Calculated properties

NbZn3, (111) film, approximately 9 Å thick, with Cd on the outermost Zn sites
functional: AM05
density of states within about 0.2 eV of the Fermi level: 0.706 states/eV per atom

Mn3Ir(0001) slab (space group P6_3/mmc), slab thickness = 6.0 Å
functional: WC
remark: doubtful
density of states within about 0.2 eV of the Fermi level: 1.671 states/eV per atom

C49 HfSi2(001) slab, slab thickness = 5.5 Å
functional: PBEsol
remark: doubtful
density of states within about 0.2 eV of the Fermi level: 0.446 states/eV per atom

NiH (space group Fm-3m), (001) surface, 11.0 Å film
functional: PBE
remark: doubtful
density of states within about 0.2 eV of the Fermi level: 0.496 states/eV per atom